Crystal, Symmetry, Case, Functional, Mass that it can give off as RbF [%]
Rb3HfF7, #127, "species: RbF, start: crystal", DFT (r2SCAN), 55.2